{"formula": "atomic F adsorbed on Al/Rh-terminated RhAl(110)", "xc": "rev-vdW-DF2", "remark": "this method missed its lab check on binding energies", "harmonic Gibbs free energy of adsorption at 10 Pa and 200 °C [eV]": -3.77, "harmonic Gibbs free energy of adsorption at 10 Pa and 300 °C [eV]": -3.58, "harmonic Gibbs free energy of adsorption at 10 Pa and 400 °C [eV]": -3.38}
{"formula": "SiBr3I adsorbed on Mo/Si-terminated tetragonal MoSi2(110)", "xc": "RPBE//rev-vdW-DF2", "remark": "the same calculation in rev-vdW-DF2 missed its lab check on binding energies", "harmonic Gibbs free energy of adsorption at 10 Pa and 200 °C [eV]": 0.18, "harmonic Gibbs free energy of adsorption at 10 Pa and 300 °C [eV]": 0.45, "harmonic Gibbs free energy of adsorption at 10 Pa and 400 °C [eV]": 0.71}
{"formula": "SiF2I2 adsorbed on Si-terminated Mo5Si3(110)", "xc": "rev-vdW-DF2", "remark": "this method missed its lab check on binding energies", "harmonic Gibbs free energy of adsorption at 10 Pa and 200 °C [eV]": 0.72, "harmonic Gibbs free energy of adsorption at 10 Pa and 300 °C [eV]": 0.98, "harmonic Gibbs free energy of adsorption at 10 Pa and 400 °C [eV]": 1.24}
{"formula": "CH3CCH/Co(0001) adsorption system", "xc": "optB88-vdW//rev-vdW-DF2", "remark": "the same calculation in rev-vdW-DF2 missed its lab check on binding energies", "harmonic Gibbs free energy of adsorption at 10 Pa and 200 °C [eV]": -1.37, "harmonic Gibbs free energy of adsorption at 10 Pa and 300 °C [eV]": -1.10, "harmonic Gibbs free energy of adsorption at 10 Pa and 400 °C [eV]": -0.84}